AgBi2Pt (P-3m1) by r2SCAN+rVV10 -> E_form -0.14 eV atom⁻¹
Mg3Se2Te (Cc) by r2SCAN+rVV10 -> E_form -1.30 eV atom⁻¹
AgCo6Y12 (Im-3) by r²SCAN -> E_form -0.08 eV atom⁻¹
B2NiO4 (C2/c) by r²SCAN -> E_form -2.17 eV atom⁻¹
B4Th (P4/mbm) by r²SCAN -> E_form -0.65 eV atom⁻¹ [measured: formation enthalpy = -52 kcal/mol (tetragonal, D1e type, 298 K)]
AsCd2P3Sn2 (C2) by r²SCAN -> E_form -0.18 eV atom⁻¹
OSe2Y2 (C2/m) by r²SCAN -> E_form -2.74 eV atom⁻¹
AlCo2 (P-3m1) by r²SCAN -> E_form -0.32 eV atom⁻¹